First-principles data

| Compound | Case | Functional | Remark | Result |
|---|---|---|---|---|
| Mo(110) with half a monolayer of O adsorbed at three-fold hollows in a (2×1) pattern | Mo atom (bonded to O and 4 Cl, and to O of the surface) of intact adsorbed MoOCl4, coverage = 0.89/nm2 | r2SCAN on r2SCAN+rVV10 geometries | partly dissociated, with a bond stretched by over 18%; at best metastable, as a reacted form is lower | Q_Bader of Mo (ground state) 1.92 e; QTAIM charge of Mo in the presence of the core hole, including the hole's charge 1.62 e; ground-state local spin moment of Mo 1.56 μ_B; local spin moment of Mo in the presence of the core hole 2.21 μ_B; change in adsorbate Bader electron population from the ground state to the core-hole state (overestimates electron transfer) 1.05 |
| Mo_i in amorphous GeSe | charge state +1, ground-state site in each structural model, averaged over models | r2SCAN | a learned potential made the glass | QTAIM charge of Mo 0.90 e; total magnetization 1 μ_B |
| an extra Mo atom in amorphous SiO2 of low density | charge +2, mean over cells' lowest sites | r2SCAN | the glass is a bond-switching model | QTAIM charge of Mo 1.50 e; total magnetization 4 μ_B |
| amorphous Al2O3 with 7.2 OH per nm² | Mo atom (in a molecule with no bond to the surface; bonded to 12 C) of intact adsorbed Mo(C6H6)2, coverage 0.90 per nm² | r2SCAN on r2SCAN+rVV10 geometries | one small patch, and a learned potential made the glass; the surface is metastable, as it has a lower form | Q_Bader of Mo (ground state) 1.00 e; QTAIM charge of Mo in the presence of the core hole, including the hole's charge 0.84 e; change in adsorbate Bader electron population from the ground state to the core-hole state (overestimates electron transfer) 0.07 |